Simulation summary

Crystal & Symmetry & Case & Theory & Debye temperature from elastic constants [K] \\
\hline
CdPb$_{3}$SSe$_{3}$ & Cm, no. 8 & - & HSE & 189.3 \\
Zn$_{4}$SSe$_{2}$Te & P$\bar{4}$m2, no. 115 & - & GGA-PBEsol & 272.6 \\
RuCoZr$_{2}$Si$_{2}$ & C2/m, no. 12 & - & r²SCAN & 513.9 \\
Ni$_{3}$Hf & Pmmn, no. 59 & - & HSE & 368.4 \\
PbSrBa$_{2}$S$_{4}$ & P2/m, no. 10 & on the lattice of Ba2SrCaS4 & GGA-PBEsol & 259.9 \\
Ca3Ga & P4/mmm & - & r²SCAN & 277.2 \\
Sc$_{2}$FeSi$_{2}$ & Immm, no. 71 & - & r²SCAN & 606.8 \\
NbSrNO$_{2}$ & P4/mmm, no. 123 & - & GGA-PBEsol & 635.9 \\
InSc$_{2}$SbO$_{6}$ & R3, no. 146 & - & r²SCAN & 471.3 \\
Pb$_{2}$SrTe$_{3}$ & P$\bar{3}$m1, no. 164 & - & GGA-PBEsol & 185.3 \\
CuNaI$_{6}$ & P$\bar{1}$, no. 2 & on the lattice of NaAuI6 & r²SCAN & 85.07 \\
GaCuPdPt & P4mm, no. 99 & - & r²SCAN & 285.3 \\